r²SCAN+rVV10 predicts that CuSiO3 (P21/m) (remark: not the ground state) has an a-axis length of 2.835 Å, a b-axis length of 8.549 Å and a c of 4.608 Å.

DFT-r2SCAN predicts that an Ag substitutional on In in PdAu4In2 (Cmmm) (1 in 8) has an a-axis length of 7.751 Å, a b-axis length of 8.627 Å, a c of 4.020 Å, an average of the 10 shortest interatomic distances from the doping site of 2.910 Å and a ΔV/V (per-atom volumes) of -0.630 %.